Calculated properties

crystal, method, remark, result
"substitutional S on Si site 4 (4 Si neighbours) in plane 5 of the a-Ti0.50(Si,Ge)0.50/Si0.5Ge0.5 interface (wide sample 5)", "HSE06 (VASP, unrelaxed)", -, segregation energy from the bulk -0.61 eV; shift of the electron barrier -0.731 eV
"Si0.5Ge0.5/amorphous Ti0.50(Si,Ge)0.50 interface (sample 13) with Sn in place of Si at site 1 of layer 4 (neighboring atoms: 2 Ge and 2 Si)", "r2SCAN (our DFT code, on VASP's structure)", -, segregation energy from the bulk -0.04 eV; shift of the electron barrier -0.062 eV
a-Ti0.50Si0.50/Si contact sample 4 with C at interstitial site 2 of the amorphous film (1-fold coordinated by titanium), HSE06+SOC, -, segregation energy from the bulk -1.07 eV; shift of the electron barrier 0.262 eV
"Al for Si in plane 4 (site 1, with 2 Ge and 2 Si as neighbours) at a contact of amorphous Ti0.50(Si,Ge)0.50 on Si0.5Ge0.5, sample 14", "r2SCAN (VASP, unrelaxed, k points: 4)", -, segregation energy from the bulk -0.2 eV; shift of the electron barrier 0.655 eV
"Sb for Si in plane 3 (site 4, with 4 Si as neighbours) at a contact of amorphous Mo0.33Si0.67 on Si, sample 2", "r2SCAN (our DFT code, on VASP's structure, spin orbit: False)", -, segregation energy from the bulk -0.77 eV; shift of the electron barrier -0.486 eV
"Al substituting for Si in plane 3 (site 2, 4 Si neighbors) at the a-Ti0.50Si0.50/Si interface, sample 1", HSE06+SOC, -, segregation energy from the bulk -0.69 eV; shift of the electron barrier 0.400 eV
"wide sample 3 of the Si0.5Ge0.5/amorphous Ti0.50(Si,Ge)0.50 interface with Ga in place of Si at site 1 of layer 3 (surrounded by 1 Ge and 3 Si)", HSE06+SOC, -, segregation energy from the bulk -0.39 eV; shift of the electron barrier 0.173 eV
"interstitial Sn in the amorphous film of an a-Mo0.33Si0.67/Si contact (site 1, coordinated by 7 Si, sample 3)", HSE06+SOC, -, segregation energy from the bulk 0.15 eV; shift of the electron barrier -0.118 eV
"B for Ge in the film (site 3, with 5 Ti, 1 Ge and 1 Si as neighbours) at a contact of amorphous Ti0.50(Si,Ge)0.50 on Si0.5Ge0.5, sample 13", "HSE06 (VASP, unrelaxed, k points: 4)", -, segregation energy from the bulk -0.55 eV; shift of the electron barrier 0.077 eV
"S for Si in plane 1 (site 1, with 4 Si as neighbours) at a contact of amorphous Ni0.50Si0.50 on Si, sample 3", HSE06+SOC, -, segregation energy from the bulk -1.74 eV; shift of the electron barrier -0.756 eV
"Sb for Si in plane 1 (site 2, with 1 Ti and 4 Si as neighbours) at a contact of amorphous Ti0.50Si0.50 on Si, wide sample 9", "r2SCAN (VASP, unrelaxed)", -, segregation energy from the bulk -0.65 eV; shift of the electron barrier -0.084 eV
"wide sample 3 of the Si0.5Ge0.5/amorphous Ti0.50(Si,Ge)0.50 interface with As in place of Si at site 1 of layer 4 (surrounded by 2 Ge and 2 Si)", HSE06+SOC, -, segregation energy from the bulk -0.83 eV; shift of the electron barrier -0.327 eV
"As-for-Si substitution in layer 1 of a-Mo0.33Si0.67/Si interface sample 1 (site 2, NN: 2 Mo + 3 Si)", "HSE06 (VASP, unrelaxed, k points: 2)", -, segregation energy from the bulk -0.49 eV; shift of the electron barrier -0.078 eV
"P impurity occupying Si site 1 in the amorphous Ni0.50Si0.50 contact film on Si (sample 3, neighbouring atoms: 1 Ni and 3 Si)", "r2SCAN (our DFT code, on VASP's structure)", -, segregation energy from the bulk -0.91 eV; shift of the electron barrier -0.092 eV
"B substituting for Si in plane 4 (site 1, 4 Si neighbors) at the a-Ti0.50Si0.50/Si interface, sample 5", HSE06+SOC, -, segregation energy from the bulk -1.14 eV; shift of the electron barrier 0.671 eV
"As substituting for Si in plane 3 (site 4, 4 Si neighbors) at the a-Ti0.50Si0.50/Si interface, sample 26", "r2SCAN (our DFT code, unrelaxed, k points: 4)", -, segregation energy from the bulk -0.23 eV; shift of the electron barrier -0.230 eV
"C dopant occupying void site 2, surrounded by 3 Hf and 4 Si atoms, in the film of amorphous-Hf0.50Si0.50-on-Si contact sample 3", HSE06+SOC, the film changed, segregation energy from the bulk -0.36 eV; shift of the electron barrier 0.189 eV
"Si0.5Ge0.5/amorphous Ti0.50(Si,Ge)0.50 interface (sample 17) with C in place of Si at site 1 of layer 2 (neighboring atoms: 2 Ge and 2 Si)", HSE06+SOC, -, segregation energy from the bulk -0.36 eV; shift of the electron barrier 0.03 eV
"P substituting for Si in plane 5 (site 1, 4 Si neighbors) at the a-Hf0.50Si0.50/Si interface, sample 2", "r2SCAN (VASP, relaxed, force limit: 0.01, k points: 4, spin orbit: False)", -, segregation energy from the bulk -0.3 eV; shift of the electron barrier -0.555 eV; volume added by the dopant 0.915 Å³
"in-film In-on-Si substitution with 4 Ti and 3 Si neighbours at the a-Ti0.50Si0.50-on-Si contact (site 10, wide sample 10)", "r2SCAN (our DFT code, unrelaxed, spin orbit: False)", -, segregation energy from the bulk -1.50 eV; shift of the electron barrier 0.008 eV
"B substituting for Si in plane 2 (site 2, 4 Si neighbors) at the a-Hf0.50Si0.50/Si interface, sample 1", HSE06+SOC, -, segregation energy from the bulk -0.88 eV; shift of the electron barrier 0.421 eV
"B substituting for Ge in plane 2 (site 2, 4 Ge neighbors) at the a-Ti0.50Ge0.50/Ge interface, sample 1", "r2SCAN (our DFT code, unrelaxed, k points: 2)", -, segregation energy from the bulk 0.13 eV; shift of the electron barrier 0.293 eV
"Ga-for-Si substitution in layer 1 of a-Ti0.50Si0.50/Si interface sample 6 (site 3, NN: 4 Ti + 2 Si)", HSE06+SOC, -, segregation energy from the bulk -1.17 eV; shift of the electron barrier 0.06 eV
"Al-for-Si substitution in layer 1 of a-Co0.50Si0.50/Si interface sample 1 (site 2, NN: 3 Co + 4 Si)", HSE06+SOC, -, segregation energy from the bulk -1.08 eV; shift of the electron barrier 0.02 eV